Calculated properties

Calculations on Si–N bond cleavage in the silicon nitride cluster model Si(NH$_{2}$)(OH)$_{2}$-NHSiH$_{3}$ by two HF molecules in aqueous solution (3 additional explicit water molecules, 1 M preassociated etchant, associative pathway) with LC-ωPBE-D3(BJ)/SMD//B3LYP-D4 (remark: this method missed its lab check; the change with temperature is unreliable; probably overstates the barrier, as another protonated group would leave first; ωB97M-V's Si-N barriers are far below those from measured etch rates) yield a base-10 logarithm of the per-bond Eyring rate in s⁻¹ at 80 °C and a pre-associated etchant concentration of 1 mol L⁻¹ of 8.0.
Calculations on an O atom (bonded to 3 In and 1 Ga at 2.11 to 2.23 Å) in amorphous mixed oxide of indium, gallium and zinc in the atomic proportions 3:2:1 (defect-free quenched configuration #7) with r2SCAN with semicore states (remark: such values missed their lab check; a learned potential made the glass) yield an oxygen-17 quadrupolar coupling C_Q of -2.99 MHz.
Calculations on Ar in an interstitial position ($\mathrm{Ar_{i}}$) in tungsten mononitride (Pm-3m, No. 221) (minimum-energy configuration, Ar_N plus kicked-out N, Ar coordination 4 W + 9 N, off-lattice host N) with DFT (r2SCAN) yield a q$_{Bader}$(Ar) of -0.20 e and an argon atomic volume V from Bader partitioning of 13.7 Å³.
Calculations on H_i near the Al$_{2}$SiO$_{5}$/GaN(0001) interface (2.4 Å into the GaN from interface 2, the N face, (000-1), of GaN against Al2SiO5, bonded to 1 Ga + 1 N at charge +1, bonded to 2 Ga at charge -1) with DFT (r2SCAN) (remark: one site in one model; a metastable level in HSE06; the same calculation in HSE06 missed its lab check) yield a thermodynamic charge transition level ε(0/-1) referenced to the GaN valence band maximum of 1.34 eV.
With harmonic transition-state theory on rev-vdW-DF2, we obtain for the reaction Hf(N(CH3)2)2CpN* → Hf(N(CH3)2)CpN* + N(CH3)2* on Hf/N-terminated HfN(100) (remark: this method missed its lab check on barriers) a log10 of the forward rate coefficient in s⁻¹ at 200 °C of 9.7, a log10 of the forward rate coefficient in s⁻¹ at 300 °C of 10.3, a log10 of the forward rate coefficient in s⁻¹ at 400 °C of 10.7 and a log10 of the site-normalized backward rate constant in s⁻¹ at unit coverages, 300 °C of 5.4.
With hybrid DFT (HSE06), we obtain for a substitutional Ru impurity at the Zn site ($\mathrm{Ru_{Zn}}$) in zinc oxide (M$_{tot}$ = 0 μ_B at q = +2, M$_{tot}$ = 1 μ_B at q = +1, metastable state at q = +1) (remark: a lower electronic state was found; such barriers missed their lab check, and real ones can be far lower) an E$_{b}$,p (classical, CC diagram, q = +1 before capture) of 0.13 eV.
Calculations on one Ar atom in Si-rich hydrogenated amorphous silicon nitride (a-SiN:H, 13 at.% H, Si$_{52}$N$_{56}$H$_{16}$ supercell) (site of lowest insertion energy in one supercell, nearest atom of the unperturbed glass 2.22 Å from its center, tightest contact Ar–H 2.39 Å) with r2SCAN+rVV10 (remark: not checked against measurements; the glass is a bond-switching model) yield an E$_{sol}$ (vs. free gas, < 0 if bound) of 0.13 eV and a zero-point vibrational energy (ZPVE) correction to the solution energy of 0.02 eV.
With RPBE-D3//r2SCAN+rVV10, we obtain for SiMe3Cl adsorbed on bare amorphous HfO2 (0.84 intact molecules per nm²) (remark: not checked against measurements; one small patch, and a learned potential made the glass; at best metastable, as a reacted form is lower in r2SCAN+rVV10) an adsorption energy (negative if bound) of -0.88 eV.
With hybrid DFT (HSE06), we obtain for P on Ge's site next to a vacancy of Ge in diamond-cubic Ge (Fd-3m) (at the measured lattice, charge 0, spin 1/2, about Cs symmetry, nucleus: P with 3 Ge at 2.38 Å, part of the defect, 3.75 Å from the atom with the most spin) (remark: probably depends on the cell's size; sensitive to the k-mesh) a net spin within the atom's Voronoi cell of 0.006 electrons and an atomic d spin population ρ$_{d}$ (PAW sphere) of 0.001 electrons.
Calculations on C on N's site with added H near the interface of Si3N4 on the polar faces of GaN (Ga-face GaN(0001)/Si$_{3}$N$_{4}$, interface no. 1, 1.4 Å on the GaN side) with hybrid DFT (HSE06) (remark: one site in one model; its depth differs with its charge; not checked against measurements) yield a passivation energy referenced to molecular H$_{2}$ (negative = exothermic, E$_{F}$ at mid-gap of GaN) of -1.53 eV.
With DFT (r2SCAN), we obtain for Mn substituting for Al at the coincidence interface of Al-terminated θ-CuAl2(001) with Ti(0001) (solute replaces Al, solute–interface distance 1.3 Å, concentration 1 atom per 1.08 nm², surface meshes matched 3:15, azimuthal rotation 15°, epitaxial strains in Ti of 0.1% and -3.6%) (remark: not checked against measurements; an idealized interface, with no sites tried inside the Ti; the partner has distorted; the host has moments that may be an artifact; the interface was relaxed in a higher electronic state) an energy change on moving the solute from a substitutional site in bulk CuAl$_{2}$ to the segregation site of -0.16 eV.
With rev-vdW-DF2, we obtain for the band of the rock of CH3 bonded to Al and Rh (the lower in wavenumber of 2 such; one mode per cell) at the reacting site before the step Cl* + AlMe2* → AlMe2Cl (earlier: AlMe2Cl monomer dissociates at its bond to Cl) on clean Rh(111) surface (1.0 nm² surface cell) (remark: such values missed their lab check in r2SCAN+rVV10) a harmonic frequency ω of 599 cm⁻¹.
With HSE06 on r2SCAN+rVV10 geometries, we obtain for wurtzite AlN co-doped with Be (8.33% of cation sites) and Zr (8.33% of cation sites) (zero pressure, single Al$_{40}$Be$_{4}$Zr$_{4}$N$_{48}$ SQS realization, lowest switching path found with all atoms free to move independently, 48 f.u.) (remark: not checked against measurements) an energy barrier to polarisation reversal, ΔE$_{b}$ of 71.7 meV per formula unit.
Calculations on lone scandium atom on a free-standing one-layer 1T-PtSe$_{2}$ membrane with two Se vacancies, one in each face and as near each other as possible with HSE06+rVV10 on r2SCAN+rVV10 geometries (remark: the same calculation in r2SCAN+rVV10 missed its lab check; a lower state that displaces an atom of the sheet isn't counted) yield an E$_{b}$ at the lowest-energy site, relative to the free atom (positive = bound) of 6.60 eV and a ΔE at the most stable site, relative to an adatom on the defect-free sheet of -2.33 eV.
Calculations on an O atom (bonded to 4 Zn at 1.91 to 2.00 Å) in amorphous mixed oxide of indium, gallium and zinc in the atomic proportions 5:1:6 (defect-free quenched configuration #7) with r2SCAN with semicore states (remark: such values missed their lab check; a learned potential made the glass) yield an oxygen-17 quadrupolar coupling C_Q of -2.06 MHz.
With r2SCAN+rVV10//rev-vdW-DF2, we obtain for loss of one H atom from adsorbed CH$_{2}$NH$_{2}$ to the surface, forming CH$_{2}$NH* and H*, on Si-terminated Mo$_{5}$Si$_{3}$(110) (remark: not checked against measurements) a reaction energy for separately adsorbed reactants and products of -0.76 eV.